Calculations on a Ga atom (neighbours O at 1.89, 1.93, 1.95, 2.07 and 2.31 Å; H at 1.70 Å; nearest metal In at 3.21 Å; 1.7 Å from the defect) at interstitial H (charge -1; as H on metal; nearest metals Ga at 1.7 Å, In at 2.0 Å, Ga at 2.7 Å, In at 3.3 Å and In at 3.3 Å) in amorphous In-Ga oxide (In:Ga = 1:1) with LAK ΔSCF on r²SCAN geometries (remark: not checked against measurements; a learned potential made the glass; usually not the lowest form at this charge; without the cell's charged background, about 0.2 eV higher per unit of positive charge) yield a Ga 2p core-level shift (CLS) from the mean Ga binding energy in the pristine film of -0.36 eV.

With r2SCAN meta-GGA, we obtain for Sr-Ti co-doped wurtzite AlN with 8.33% Sr and 8.33% Ti on the cation sites (zero stress, one Al40Sr4Ti4N48 special quasirandom structure (SQS)) (remark: not checked against measurements) an a-axis lattice constant of 3.197 Å and a unit-cell dimension along the c axis of 5.071 Å.

Calculations on a Zn atom (bonded to 3 O and 1 H; to 4 O without the defect; 1.71 Å from the defect) at an O vacancy holding one H (charge +1; as H on metal; the missing O was bonded to 1 In, 1 Ga and 2 Zn; nearest metals Zn at 1.9 Å, Zn at 2.0 Å, Ga at 2.9 Å, Ga at 3.0 Å and In at 3.7 Å) in a-In–Ga–Zn–O with cation ratio In:Ga:Zn = 4:2:3 with r2SCAN meta-GGA (remark: such values missed their lab check; a learned potential made the glass; includes a lasting rearrangement of the glass) yield a C_Q(⁶⁷Zn) of 23.3 MHz and an EFG asymmetry parameter η of 0.32.

With harmonic transition-state theory on r²SCAN+rVV10//rev-vdW-DF2, we obtain for the decomposition of adsorbed IrF to Ir and F adatoms on Ir(211) precovered with 11.0 × 10¹⁴ O atoms/cm² (A = 1.09 nm²) (remark: the same calculation in rev-vdW-DF2 missed its lab check on clean surfaces' barriers; the layer rearranges into a higher form than its reference, and a lower one may exist; the barrier may be too high, as the path starts above the reactants' lowest state; the search may have missed a lower arrangement of the layer) a log10 of the rate constant of the forward reaction in s⁻¹ at 200 °C of 7.2, a log10 of the rate constant of the forward reaction in s⁻¹ at 300 °C of 8.0 and a log10 of the rate constant of the forward reaction in s⁻¹ at 400 °C of 8.6.